Li₂PtH₆ (Fm3̄m, #225) / DFT-r2SCAN / ρ: 4.76 g/cm³ / signed distance to the hull of all other phases (positive above): -52 meV atom⁻¹ / E_coh: 2.96 eV per atom
YAuSiH (P3m1, #156) / DFT-PBEsol / formation energy: -0.72 eV per atom
SnPO₃F (Cc, #9) / DFT-r2SCAN / ρ: 3.52 g/cm³ / signed distance to the hull of all other phases (positive above): 29 meV atom⁻¹ / E_coh: 4.88 eV per atom
MgCoGe (P4/nmm, #129) / DFT-PBEsol / ρ: 5.73 g/cm³ / total density of states (TDOS) at EF: 0.56 per eV per atom
GaRhO₃ (R3c, #161) / DD-r²SCANH with spin-orbit coupling / smallest vertical gap relative to the band gap Eg, both from DD-r2SCANH: 0.05 eV
Na₃AuSe₂ (R3̄c, #167) / r²SCAN+rVV10 / volume per atom: 25.2 A^3/atom
CsBi₃S₅ (Pnma, #62) / r²SCAN+rVV10 (remark: without LO-TO splitting) / highest phonon wavenumber at q = 0 (without LO–TO splitting): 315 cm⁻¹
Na3Li3Cr2F12 (Ia-3d) / r²SCAN+U (remark: the magnetic order is undecided) / magnetization M: 0.30 μB per atom
SrPtS2 (C2/m) / DFT-PBE / volume per atom: 24.5 A^3/atom
ordered LiMg₀.₅Zn₀.₅ (F4̄3m, #216) / linear response in PBEsol / electron-phonon coupling constant λ: 0.42
RbBi₂O₂F₃ (Cmcm, #63) / DFT-r2SCAN / calculated band gap: 3.94 eV
Li3VS4 (I-42m) / G₀W₀@r²SCAN / G0W0-corrected r2SCAN minimum direct band gap: 3.32 eV / direct QP gap minus fundamental QP gap (G_0W_0 from r2SCAN): 0.15 eV